Simulation summary

According to HSE06, Mg₂CdZn₅O₈ [Cm] has a calculated bandgap energy of 2.47 eV.
At the PBE level, lonsdaleite (carbon) (+2% biaxial strain in the (0001) plane) shows a calculated bandgap energy of 3.50 eV. In experiments on unstrained C (diamond, Fd-3m), the band gap is 5.6 eV.